[r2SCAN-D4//ωB97X-D3(BJ)] gas-phase dissociative ionization TaCl4(Me-amd) + e⁻ → TaCl4⁺ + Me-amd + 2 e⁻, Me-amd: N,N'-dimethylacetamidinato (remark: not checked against measurements): thermodynamic threshold (T = 0 K) = 10.96 eV
[ωB97M-V//ωB97X-D3(BJ)] gas-phase dissociative electron attachment e⁻ + V(vinyl)4 → V(vinyl)3 + C2H3⁻ (remark: not checked against measurements): thermodynamic threshold (T = 0 K) = 1.37 eV